First-principles data

formula	symmetry	functional	remark	mixing energy relative to BaGaAlS4 and BaGaAlSe4 in the P4/nbm structure [meV atom⁻¹]
Al2Ba2Ga2SSe7	Cm, no. 8	LDA	doubtful: it includes the strain energy of another functional's geometry	2.040